DFT results

Calculations on a normal Ge–Ge bond carrying an added N atom close to the Ge(001)/GeO2 interface (located in Ge, interface 1 at a distance of 1.1 Å) with DFT-HSE06 (remark: one site in one model; the defect moves or rebonds away from this site; includes a wider rearrangement of the stack; not checked against measurements) yield a defect passivation energy with chemical potentials set by N2 molecules (Fermi energy at Ge midgap, negative if exothermic) of 1.48 eV and a reaction energy ΔE of defect + NH3 → passivated defect + 3/2 H2 (Fermi level at Ge midgap, negative when exothermic) of 2.59 eV.
With DFT-HSE06, we obtain for O vacancy with added N near the amorphous SiO2/amorphous InGaZnO4 interface (d_int = 1.2 Å (in a-InGaZnO4, from interface #2)) (remark: one site in one model; includes a wider rearrangement of the stack; a lower structure may be missing; an unsure charge correction; not checked against measurements) a DFT reaction energy of passivation against N2 molecules, E_F at mid-gap in amorphous InGaZnO4 (negative values exothermic) of 0.55 eV and a passivation reaction energy with NH3 as source and 3/2 H2 as by-product, E_F at mid-gap of amorphous InGaZnO4 (negative if exothermic) of 1.66 eV.
With DFT-HSE06, we obtain for O vacancy with added N near the amorphous Al2O3/amorphous InGaZnO4 interface (d_int = 5.1 Å (in a-Al2O3, from interface #2)) (remark: one site in one model; includes a wider rearrangement of the stack; a lower structure may be missing; the defect moves or rebonds away from this site; an unsure charge correction; not checked against measurements) a DFT reaction energy of passivation against N2 molecules, E_F at mid-gap in amorphous InGaZnO4 (negative values exothermic) of 1.07 eV and a passivation reaction energy with NH3 as source and 3/2 H2 as by-product, E_F at mid-gap of amorphous InGaZnO4 (negative if exothermic) of 2.18 eV.
With HISS, we obtain for an O vacancy with added N near the interface of monoclinic HfO2(001) on amorphous SiO2 (0.8 Å into the monoclinic HfO2 from interface 2) (remark: one site in one model; a lower state of another sort isn't counted; not checked against measurements) a passivation reaction energy (negative if exothermic) exchanging atoms with N2 molecules (Fermi level at mid-gap of monoclinic HfO2) of 1.62 eV and a passivation reaction energy (negative if exothermic) from NH3, releasing 3/2 H2 (Fermi level at mid-gap of monoclinic HfO2) of 2.85 eV.
With DFT-r2SCAN, we obtain for O vacancy with added N near the amorphous ZrO2/amorphous SiO2 interface (d_int = 0.3 Å (in a-ZrO2, from interface #1)) (remark: one site in one model; a lower structure may be missing; not checked against measurements) a DFT reaction energy of passivation against N2 molecules, E_F at mid-gap in amorphous ZrO2 (negative values exothermic) of -0.20 eV and a passivation reaction energy with NH3 as source and 3/2 H2 as by-product, E_F at mid-gap of amorphous ZrO2 (negative if exothermic) of 0.79 eV.
With DFT-r2SCAN, we obtain for O vacancy with added N near the amorphous HfO2/amorphous InGa3Zn2O8 interface (d_int = 2.0 Å (in a-HfO2, from interface #1)) (remark: one site in one model; includes a wider rearrangement of the stack; a lower state of another sort isn't counted; a lower structure may be missing; the defect moves or rebonds away from this site; not checked against measurements) a DFT reaction energy of passivation against N2 molecules, E_F at mid-gap in amorphous InGa3Zn2O8 (negative values exothermic) of 0.42 eV and a passivation reaction energy with NH3 as source and 3/2 H2 as by-product, E_F at mid-gap of amorphous InGa3Zn2O8 (negative if exothermic) of 1.41 eV.
Calculations on a normal Si-Si bond with added nitrogen near the Si(001)/SiO2 interface in model 2 (located in Si, interface 1 at a distance of 1.9 Å) with DFT-r2SCAN (remark: one site in one model; the defect moves or rebonds away from this site; not checked against measurements) yield a defect passivation energy with chemical potentials set by N2 molecules (Fermi energy at Si midgap, negative if exothermic) of -1.17 eV and a reaction energy ΔE of defect + NH3 → passivated defect + 3/2 H2 (Fermi level at Si midgap, negative when exothermic) of -0.18 eV.
Calculations on a regular As–As bond with an extra N near the interface of As-terminated In0.5Ga0.5As(001) capped by Al2O3 (1.2 Å into the In0.5Ga0.5As from its upper (001) interface with Al2O3, arsenic-terminated (interface 1)) with DFT-HSE06 (remark: one site in one model; not checked against measurements) yield a final-minus-initial energy of the passivation reaction, exchanging atoms with molecular N2, at E_F = E_v + E_g/2 of In0.5Ga0.5As of 1.41 eV and a passivation energy using NH3, liberating 3/2 H2, negative when exothermic, with E_F at gap centre of In0.5Ga0.5As of 2.52 eV.
Calculations on the oxygen vacancy with an added nitrogen atom near the interface of SiO2 deposited on the polar faces of GaN (0.7 Å deep in a-SiO2 on Ga-face GaN (0001), interface 1) with DFT-HSE06 (remark: one site in one model; not checked against measurements) yield a final-minus-initial energy of the passivation reaction, exchanging atoms with molecular N2, at E_F = E_v + E_g/2 of GaN of 0.12 eV and a passivation energy using NH3, liberating 3/2 H2, negative when exothermic, with E_F at gap centre of GaN of 1.23 eV.